Simulation summary

Formula  Symmetry  Case  Theory  net spin moment [μB per atom]
CoFe  -  thin (001)-oriented layer, ~8 Å thick ({110} of the parent cubic lattice), outermost Fe replaced by Mn  DFT (PBEsol)  2.30
rhombohedral Fe₃Ni₂  R3̄m  (0001) slab, 4.0 Å thin film  vdW-DF2  1.95
C40 vanadium disilicide  P6₄22  (0001) slab, 8.4 Å thin film  r2SCAN meta-GGA  0.29
rhombohedral NaCrSe₂  R3̄m  (112̄0) slab, 5.5 Å thin film  r2SCAN meta-GGA  0.75
NdMn6Si3Ge3  P3m1  -  DFT (PBE)  1.07
monoclinic CrPSe₄  C2/m  2D sheet, 2 layers thick  HSE06 hybrid DFT  0.50
chromium diboride  -  thin (112̄0)-oriented layer, approximately 7 Å thick, with V on the outermost Cr sites  DFT-LDA  0.00
CoCuAl2  P4/mmm  (110) surface, 12.2 Å film  DFT (PBE)  0.10
monoclinic NiPS₄  C2/m  2D sheet, thickness 1 layer  HSE06 hybrid DFT  0.17
L10 NiFe  P4/mmm  (110) slab, 8.7 Å thin film  DFT (PBEsol)  1.69
cubic cobalt disulphide  Pa3̄  (001) slab, 8.1 Å thin film  DFT (PBE)  0.07
β-iron monoboride  -  (010) slab, 7.4 Å thin film  DFT (PBEsol)  0.59
monoclinic Mn₂SiGe  P2₁  (100) slab, 4.6 Å thin film  DFT (PBE)  1.19
orthorhombic CdAlCrS₄  Imma  -  DFT (PBE)  0.43
rhombohedral Nb₆Fe₇  R3̄m  -  optB86b-vdW  0.51
orthorhombic TiVO₄  Cmmm  (010) slab, 9.8 Å thin film  DFT (PBEsol)  0.17